DFT results

Compound  System  Theory  Remark  a (fixed at the monolayer value) [Å]  Interlayer binding energy per interface [meV/Å^2]  Δφ (electrostatic potential in vacuum, above minus below) [mV]  out-of-plane polarization P_2D (positive upward) [pC/m]
6-layer stack of BN in Ab Bc Ca Ab Bc Ca stacking  sites labeled bottom to top, uppercase for anions and lowercase for cations  optB86b-vdW  not checked against measurements  2.510  25.64  723.5  6.406